Within r²SCAN, BaIn2 intermetallic [Imma, no. 74] ((001) in-plane biaxial strain of -0.75%) (remark: without LO-TO splitting) is found to have a top zone-centre optical mode of 140 1/cm.

Within r2SCAN+SOC, ZrTaZn intermetallic [Imma, no. 74] (in the ZrTaAl lattice) is found to have a density of states N(E) averaged over approximately EF ± 0.2 eV of 0.992 states/eV per atom.